Computed values

Within DFT (PBEsol), PtIrTaW (Pmm2) (at 12 GPa) is found to have a density of states within about 0.2 eV of the Fermi level of 0.624 states/eV per atom and a mean Fermi velocity of 4.511 10⁵ m/s.